{"formula": "hexagonal ScYCS", "sg": "P63mc, no. 186", "case": "(11-20) surface, film 7.1 angstroms in thickness", "xc": "DFT (PBEsol)", "E_vac − E_CBM [eV]": 2.8}
{"formula": "orthorhombic InTa2Se2S2", "sg": "Imm2, no. 44", "case": "(100) surface, film 6.8 angstroms in thickness", "xc": "TM", "E_vac − E_CBM [eV]": 4.3}
{"formula": "Zr2PtSi2", "sg": "P4/mbm", "case": "(100) surface, 6.3 Å film", "xc": "HSE06 hybrid DFT", "E_vac − E_CBM [eV]": 3.6}
{"formula": "NiPt3O8", "case": "neutral nickel antisite on the platinum site (Ni_Pt) in a sheet, 36-atom host supercell", "xc": "AM05", "E_vac − E_CBM [eV]": 6.6}
{"formula": "monoclinic TlRbS", "sg": "C2/m, no. 12", "case": "(110) surface, film 12.6 angstroms in thickness", "xc": "HSE06 hybrid DFT", "E_vac − E_CBM [eV]": 2.0}
{"formula": "Mg2SeTe", "sg": "P4/mmm", "case": "(110) surface, 17.1 Å film", "xc": "HSE06 hybrid DFT", "E_vac − E_CBM [eV]": 3.9}
{"formula": "tetragonal VZnAgO4", "sg": "I-4, no. 82", "case": "(100) surface, film 10.1 angstroms in thickness", "xc": "DFT (PBEsol)", "E_vac − E_CBM [eV]": 4.9}
{"formula": "In6TeS2Se3", "case": "ultrathin sheet", "xc": "BLYP+D3(BJ)", "remark": "doubtful", "E_vac − E_CBM [eV]": 4.0}
{"formula": "tetragonal TiLaNaO4", "sg": "P4/nmm, no. 129", "case": "(100) surface, film 9.4 angstroms in thickness", "xc": "DFT (PBEsol)", "E_vac − E_CBM [eV]": 2.3}
{"formula": "Ag2HgSiSe4", "sg": "I-42m", "case": "(100) surface, 14.6 Å film", "xc": "DFT (PBEsol)", "E_vac − E_CBM [eV]": 5.2}
{"formula": "RbK2Cl3", "sg": "Immm", "case": "(010) surface, 9.5 Å film", "xc": "PBE0@PBE", "E_vac − E_CBM [eV]": 0.7}
{"formula": "rhombohedral LuNaSe2", "sg": "R-3m, no. 166", "case": "(11-20) surface, film 10.0 angstroms in thickness", "xc": "DFT (PBEsol)", "E_vac − E_CBM [eV]": 3.1}
{"formula": "rhombohedral LiN3", "sg": "R-3m, no. 166", "case": "(11-20) surface, film 4.9 angstroms in thickness", "xc": "DFT (PBEsol)", "E_vac − E_CBM [eV]": 2.3}
{"formula": "tetragonal AlHg2AgS4", "sg": "I-42m, no. 121", "case": "(100) surface, film 8.6 angstroms in thickness", "xc": "HSE06 hybrid DFT", "E_vac − E_CBM [eV]": 4.5}
{"formula": "trigonal Ca2RaAs2", "sg": "P-3m1, no. 164", "case": "(11-20) surface, film 12.2 angstroms in thickness", "xc": "r2SCAN meta-GGA", "E_vac − E_CBM [eV]": 2.4}
{"formula": "tetragonal K3OBr", "sg": "P4/mbm, no. 127", "case": "(101) surface, film 10.6 angstroms in thickness", "xc": "DFT (PBEsol)", "E_vac − E_CBM [eV]": 1.0}
{"formula": "cubic PdRb2I6", "case": "(111) surface, film 6.4 angstroms in thickness", "xc": "LAK", "E_vac − E_CBM [eV]": 5.1}
{"formula": "orthorhombic TlOCl", "sg": "Pmmn, no. 59", "case": "ultrathin sheet, thickness of 2 layers", "xc": "r2SCAN+D3(BJ)", "E_vac − E_CBM [eV]": 6.6}
{"formula": "rhombohedral Bi2SSe2", "sg": "R3m, no. 160", "case": "ultrathin sheet, thickness of 3 layers", "xc": "HSE06+D3", "remark": "doubtful", "E_vac − E_CBM [eV]": 5.9}
{"formula": "AlAgO2", "case": "thin (100)-oriented layer, thickness of about 11 Å, with substitution of the outermost Ag by Au", "xc": "r2SCAN meta-GGA", "E_vac − E_CBM [eV]": 4.2}
{"formula": "tetragonal ordered Li2S0.5Se0.5", "sg": "P4/mmm, no. 123", "case": "(101) surface, film 16.7 angstroms in thickness", "xc": "r2SCAN meta-GGA", "remark": "doubtful: the cell may not be fully relaxed", "E_vac − E_CBM [eV]": 1.1}
{"formula": "MgGaAs", "sg": "C2", "case": "(001) surface, 22.5 Å film", "xc": "HSE06 hybrid DFT", "E_vac − E_CBM [eV]": 2.9}
{"formula": "W2S3Te", "sg": "C2/m", "case": "sheet, 1 layer", "xc": "rVV10", "remark": "doubtful", "E_vac − E_CBM [eV]": 4.4}
{"formula": "triclinic ZrS2IBr", "sg": "P-1, no. 2", "case": "ultrathin sheet, 1-layer-thick film", "xc": "HSE06+D3", "E_vac − E_CBM [eV]": 4.3}
{"formula": "monoclinic Zn2SrCs2Se4", "sg": "C2/m, no. 12", "case": "(010) surface, film 6.3 angstroms in thickness", "xc": "HSE06 hybrid DFT", "E_vac − E_CBM [eV]": 2.5}
{"formula": "Sb2SSeTe", "case": "neutral Se-on-S antisite (site 2 of 2) in a sheet, 20-atom cell", "xc": "HSEsol", "E_vac − E_CBM [eV]": 4.6}
{"formula": "MgCdO2", "sg": "Pmmn", "case": "(010) surface, 6.7 Å film", "xc": "HSEsol", "E_vac − E_CBM [eV]": 3.1}
{"formula": "TeAsCl", "case": "neutral Cl vacancy in a sheet, 36-atom cell", "xc": "SCAN+rVV10", "remark": "doubtful", "E_vac − E_CBM [eV]": 5.4}
{"formula": "Ga4BAs3Sb2", "sg": "R3m", "case": "(11-20) surface, 4.0 Å film", "xc": "vdW-DF3-opt2", "E_vac − E_CBM [eV]": 4.0}
{"formula": "rhombohedral InCdSbSe", "sg": "R3m, no. 160", "case": "(11-20) surface, film 6.7 angstroms in thickness", "xc": "r2SCAN meta-GGA", "E_vac − E_CBM [eV]": 4.0}
{"formula": "VSCl", "sg": "C2/m", "case": "sheet, 1 layer", "xc": "optPBE-vdW", "E_vac − E_CBM [eV]": 5.2}
{"formula": "orthorhombic ordered Mg0.4Cd0.6Se0.4Te0.6", "sg": "Imm2, no. 44", "case": "(010) surface, film 4.5 angstroms in thickness", "xc": "DFT-LDA", "E_vac − E_CBM [eV]": 3.7}